First-principles data

According to DFT-r2SCAN, monoclinic LaGa3O3 [P21, No. 4] has a formation energy per atom of -2.05 eV/atom.